Simulation summary

Calculations on trigonal SrCuO<sub>6</sub>I in #149 with r2SCAN (remark: doubtful) yield a harmonic mean of the directional hole effective masses of 4.315 mₑ.
With PBEsol, we obtain for tetragonal SrRhIrGe<sub>2</sub> in #119 a formation enthalpy of -0.74 eV atom⁻¹.
With PBEsol, we obtain for trigonal Ag<sub>2</sub>LaAs<sub>2</sub> in #164 (constrained to the Mg<sub>2</sub>LaAs<sub>2</sub> lattice) an electronic DOS in a window of about ±0.2 eV centered on the Fermi energy of 0.605 states/eV per atom, a Drude ħω_p (rms average over x, y and z) of 4.002 eV, a Drude ħω_p (ab-plane component) of 4.054 eV, a Drude ħω_p (c-axis component) of 3.896 eV, a ρ<sub>0λ</sub> averaged over transport directions of 15.83 10⁻¹⁶ Ω m² and a bulk resistivity × MFP, basal plane of 15.90 10⁻¹⁶ Ω m².
Calculations on trigonal Mg<sub>2</sub>Hg<sub>2</sub>SeTe<sub>3</sub> in #156 with MACE-MPA-0 (machine-learned potential) yield a Hill-averaged shear modulus G<sub>H</sub> of 12.76 GPa, a Hill-averaged Young's modulus of 34.01 GPa, an elastic stiffness constant C<sub>11</sub> of 54.00 GPa, an elastic stiffness constant C<sub>12</sub> of 29.57 GPa, an elastic stiffness constant C<sub>13</sub> of 20.60 GPa and an elastic stiffness constant C<sub>33</sub> of 56.25 GPa.
Calculations on triclinic Ge<sub>4</sub>RuP<sub>4</sub> in #1 with r2SCAN yield a cell volume per atom of 18.1 Å3/atom.
With PBEsol, we obtain for tetragonal BaZn<sub>2</sub>GeGa in #107 a theoretical band gap E<sub>g</sub> of 0.00 eV.
With HSE06, we obtain for orthorhombic CsK<sub>4</sub>ClI<sub>4</sub> in #71 a cell volume per atom of 45.3 Å3/atom.
With MACE-MPA-0 (machine-learned potential), we obtain for monoclinic ScSbO<sub>4</sub> in #14 a K<sub>0</sub> of 167 GPa.